DFT results

At the PET-MAD-S 1.6 (machine-learned potential) level, FrAgSnCl2F4 in C2 (-0.8% biaxial strain in the (001) plane) shows an average volume per atom of 25.1 Å³/atom.
According to PBEsol, Ti₄Ag₃ in I4/mmm has an average volume per atom of 16.6 Å³/atom.